WAlS$_{4}$ in #47 / DFT-r2SCAN / mean density of states in a window of roughly ±0.4 eV centred on E$_{F}$: 0.390 states/eV per atom